Computed values

[PBE+U] SrCrGeO5 (space group C2/c): maximum site-projected spin moment = 2.400 μ_B